r2SCAN+rVV10//rev-vdW-DF2 gives the reaction Cu(hfac)(cod)* → Cu(CF3C(O)CC(CF3)O)(cod)* + H* on Al/Cu-terminated θ-CuAl2(101) (cod: 1,5-cyclooctadiene, hfac: hexafluoroacetylacetonate) (remark: the same calculation in rev-vdW-DF2 missed its lab check; the surface itself rearranges; the barrier may be too low, as DFT didn't follow the whole path; a much lower path may exist; it probably has a faster way to split) a reaction barrier measured from the adsorbed reactant of 2.22 eV and an Ea,app (from the gas-phase reactant) of -0.62 eV.
optB88-vdW//rev-vdW-DF2 predicts that the decomposition of adsorbed SiCl4 to adsorbed SiCl3 and adsorbed Cl on silicon-terminated tetragonal MoSi2(112) with 8.1 preadsorbed chlorine atoms per square nanometer (A = 1.24 nm²) (remark: the same calculation in rev-vdW-DF2 missed its lab check on clean surfaces' barriers; the surface itself rearranges; the layer has a lower arrangement that the search missed; the saddle has no imaginary mode on a rigid slab; the layer rearranges into a higher form than its reference, and a lower one may exist; may include a further rebuilding of the surface; the saddle is mainly another motion than the bond's breaking) has a reaction barrier measured from the adsorbed reactant of 2.50 eV.
rev-vdW-DF2 predicts that the reaction AlH3(N(CH3)3)* → AlH3* + N(CH3)3* on Al/Ni-terminated NiAl(110) precovered with 3.7 (Cp) per nm² (1.64 nm² cell) (remark: this method missed its lab check on clean surfaces' barriers; the layer rearranges into a higher form than its reference, and a lower one may exist; only an estimate, as no saddle converged) has a reaction barrier measured from the adsorbed reactant of 0.82 eV.
r2SCAN+rVV10//rev-vdW-DF2 gives the elementary step N(CH3)2* → CH3NCH2* + H* on the Si termination of NbSi2(10-12) at 5.9 nm⁻² N precoverage (A = 1.53 nm²) (remark: the same calculation in rev-vdW-DF2 missed its lab check on clean surfaces' barriers; the surface itself rearranges; the layer has a lower arrangement that the search missed; the barrier may be too low, as DFT didn't follow the whole path) a reaction barrier measured from the adsorbed reactant of 1.47 eV.
rev-vdW-DF2 gives Mo((CH3)3CN)2Cl2* → Mo((CH3)3CN)Cl2* + (CH3)3CN* on Mo(110) with 11.4 H nm⁻² preadsorbed (A = 1.75 nm²) (remark: this method missed its lab check on clean surfaces' barriers) a reaction barrier measured from the adsorbed reactant of 0.59 eV, an Ea,app (from the gas-phase reactant) of -3.65 eV and an ETS(covered) − ETS(clean), both relative to the gas phase of 1.45 eV.
rev-vdW-DF2 predicts that SiH2Cl2* → SiH2Cl* + Cl* on Si-terminated C54-TiSi2(111) with 15.4 F/nm² preadsorbed (A = 1.36 nm²) (remark: this method missed its lab check on clean surfaces' barriers; the surface itself rearranges; the layer rearranges into a lower form than its reference; the layer has a lower arrangement that the search missed; counts from the reactant's rearranged layer; may include a further rebuilding of the surface) has a reaction barrier measured from the adsorbed reactant of 1.59 eV.
optB88-vdW//rev-vdW-DF2 gives the reaction Rh(acac)(cod)* → Rh(CH3C(O)CHC(CH2)O)(cod)* + H* on Rh(211) precovered with 4.5 Si per nm² (1.78 nm² cell, acac: acetylacetonate, cod: 1,5-cyclooctadiene) (remark: the same calculation in rev-vdW-DF2 missed its lab check on clean surfaces' barriers) a reaction barrier measured from the adsorbed reactant of 0.74 eV and an Ea,app (from the gas-phase reactant) of -2.46 eV.
RPBE//rev-vdW-DF2 gives SiF2CH3* → CH3* + SiF2* on Co/Si-terminated CoSi2(110) a reaction barrier measured from the adsorbed reactant of 0.97 eV.